Simulation summary

We ran r²SCAN on V3Cr3Sb2 (space group R32, #155) (5 GPa) and found that its average volume per atom is 13.7 Å³/atom.
We ran r²SCAN on magnesium titanate (space group I4/m, #87) and found that its hole effective mass mh* harmonically averaged over directions is 3.486 m_0.
When Mn2W7 (space group P-3m1, #164) is calculated with PBEsol+SOC, the D(E) averaged from about 0.2 eV below to about 0.2 eV above EF is 1.018 states/eV per atom, the largest single-site spin moment (m_max) is 1.660 Bohr magnetons and the maximum on-site orbital magnetic moment (absolute value) is 0.113 Bohr magnetons.
When Ag4HgGe2O7 (space group Cc) is calculated with PBEsol, the average volume per atom is 14.3 Å³/atom.
We ran PBEsol on TiNi2B4 (space group Immm) (remark: doubtful) and found that its D(E) averaged from about 0.2 eV below to about 0.2 eV above EF is 0.362 states/eV per atom.
When L10 CoPt (space group P4/mmm) (-0.75% biaxial strain in the (001) plane) is calculated with LDA (remark: doubtful), the strain energy Es is 2.016 meV/atom.
We ran LAK on LiHTe (space group Pmc21, #26) ((100) plane strained biaxially by +2.25%, remaining dimensions unchanged) (remark: doubtful) and found that its me* is 0.55 m_0.
When Ir3AgCu4 (space group Cm) (+1% biaxial strain in the (001) plane, other dimensions held) is calculated with r²SCAN, the D(E) averaged from about 0.2 eV below to about 0.2 eV above EF is 1.031 states/eV per atom, the strain energy Es is 3.829 meV/atom and the half-trace of the in-plane stress tensor (compression negative) is 4.354 GPa.
We ran PBEsol on Ta6CP5 (space group Amm2, #38) and found that its D(E) averaged from about 0.4 eV below to about 0.4 eV above EF is 0.286 states/eV per atom.
When TeOI2 (space group Pmmn, #59) is calculated with r2SCAN+D3(BJ), the hole effective mass mh* harmonically averaged over directions is 0.927 m_0, the VRH shear modulus G is 8.93 GPa, the isotropic Young's modulus in the Voigt–Reuss–Hill (VRH) scheme is 22.37 GPa and the ν (Hill average) is 0.252.
When TiAuTl2 (space group P4/mmm, #123) is calculated with MACE-MPA-0 (machine-learned potential), the elastic tensor component C44 is 20.86 GPa, the ν (Hill average) is 0.364, the speed of sound (longitudinal, polycrystalline) is 2.736 km/s, the transverse acoustic velocity vT in polycrystalline form is 1.265 km/s and the Debye temperature from elastic constants is 153.3 K.
When Sn4S6TeSe (space group Pm) is calculated with LDA (remark: doubtful: it includes the strain energy of another functional's geometry), the formation energy per atom is -0.32 eV/atom.